Simulation summary

PBE0-D3(BJ)//ωB97X-D3(BJ) run on gas-phase silylation Ru(acac)2(CO)2 + SiH2Cl2 → Ru(SiHCl2)(acac)(CO)2 + Hacac, Hacac: acetylacetone (enol), acac: acetylacetonate (remark: not checked against measurements) finished: enthalpy change of the reaction at 298 K = -34.3 kJ mol⁻¹
PW6B95-D3(BJ)//ωB97X-D3(BJ) run on the gas-phase ligand exchange Co(Me-amd)2 + AlH3 → CoH(Me-amd) + AlH2(Me-amd), Me-amd: N,N'-dimethylacetamidinate (remark: not checked against measurements) finished: enthalpy change of the reaction at 298 K = -60.9 kJ mol⁻¹
PW6B95-D3(BJ)//ωB97X-D3(BJ) run on the gas-phase protolysis SiH2(N(CH3)2)(OH) + H2O → SiH(N(CH3)2)(OH)2 + H2 finished: enthalpy change of the reaction at 298 K = -107.0 kJ mol⁻¹
PW6B95-D3(BJ)//ωB97X-D3(BJ) run on gas-phase formation of ZrH4 and HCl from ZrH3Cl and H2 by protonolysis (remark: the same calculation in ωB97M-V missed its lab check on transition metals' reaction enthalpies) finished: enthalpy change of the reaction at 298 K = 215.5 kJ mol⁻¹
PW6B95-D3(BJ)//ωB97X-D3(BJ) run on gas-phase abstraction Ru(CH2CHCHCH2)(PhEt) + NH2 → Ru(cyclo[C(CH2CH2)CHCHCHCHCH])(CH2CHCHCH2) + NH3, PhEt: ethylbenzene (remark: the same calculation in ωB97M-V missed its lab check on transition metals' reaction enthalpies) finished: enthalpy change of the reaction at 298 K = -25.8 kJ mol⁻¹
PW6B95-D3(BJ)//ωB97X-D3(BJ) run on insertion reaction ZrCl4 + GeH2 → Zr(GeH2Cl)Cl3 in the gas phase (remark: the same calculation in ωB97M-V missed its lab check on transition metals' reaction enthalpies; the bond is only partly broken in the product) finished: enthalpy change of the reaction at 298 K = -95.0 kJ mol⁻¹
r2SCAN-D4//ωB97X-D3(BJ) run on gas-phase abstraction Hf(N(CH3)2)4 + CH3 → Hf(CH3NCH2)(N(CH3)2)3 + CH4 (remark: the same calculation in ωB97M-V missed its lab check on transition metals' reaction enthalpies) finished: enthalpy change of the reaction at 298 K = -65.2 kJ mol⁻¹
ωB97M-V//ωB97X-D3(BJ) run on gas-phase reaction WH2Cp2 + BCl3 → WHCp2Cl + BHCl2 (remark: not checked against measurements) finished: enthalpy change of the reaction at 298 K = 7.6 kJ mol⁻¹, Gibbs free energy of reaction at 100 °C and 1 bar = 3.3 kJ mol⁻¹, Gibbs free energy of reaction at 200 °C and 1 bar = 2.4 kJ mol⁻¹, Gibbs free energy of reaction at 300 °C and 1 bar = 1.5 kJ mol⁻¹, Gibbs free energy of reaction at 400 °C and 1 bar = 0.7 kJ mol⁻¹
ωB97M-V//ωB97X-D3(BJ) run on homogeneous gas-phase silylation step AlCl3 + Si2Cl6 → Al(SiCl3)Cl2 + SiCl4 (remark: not checked against measurements) finished: enthalpy change of the reaction at 298 K = 54.8 kJ mol⁻¹, Gibbs free energy of reaction at 100 °C and 1 bar = 51.2 kJ mol⁻¹, Gibbs free energy of reaction at 200 °C and 1 bar = 50.2 kJ mol⁻¹, Gibbs free energy of reaction at 300 °C and 1 bar = 49.2 kJ mol⁻¹, Gibbs free energy of reaction at 400 °C and 1 bar = 48.2 kJ mol⁻¹
CCSD(T)//ωB97X-D3(BJ) run on gas-phase formation of GeH2(OH)2 and H2 from GeH3OH and H2O by protonolysis finished: enthalpy change of the reaction at 298 K = -35.3 kJ mol⁻¹
ωB97M-V//ωB97X-D3(BJ) run on the gas-phase ligand exchange Sc(Me-amd)Cp2 + AlH3 → ScHCp2 + AlH2(Me-amd), Me-amd: N,N'-dimethylacetamidinate (remark: not checked against measurements) finished: enthalpy change of the reaction at 298 K = 1.9 kJ mol⁻¹, Gibbs free energy of reaction at 100 °C and 1 bar = -6.2 kJ mol⁻¹, Gibbs free energy of reaction at 200 °C and 1 bar = -9.1 kJ mol⁻¹, Gibbs free energy of reaction at 300 °C and 1 bar = -12.0 kJ mol⁻¹, Gibbs free energy of reaction at 400 °C and 1 bar = -15.1 kJ mol⁻¹
ωB97M-V//ωB97X-D3(BJ) run on gas-phase ligand exchange Ru(acac)2(CO)2 + AlCl3 → Ru(acac)Cl(CO)2 + Al(acac)Cl2, acac: acetylacetonate (remark: not checked against measurements) finished: enthalpy change of the reaction at 298 K = -67.6 kJ mol⁻¹, Gibbs free energy of reaction at 100 °C and 1 bar = -77.3 kJ mol⁻¹, Gibbs free energy of reaction at 200 °C and 1 bar = -80.1 kJ mol⁻¹, Gibbs free energy of reaction at 300 °C and 1 bar = -82.9 kJ mol⁻¹, Gibbs free energy of reaction at 400 °C and 1 bar = -85.8 kJ mol⁻¹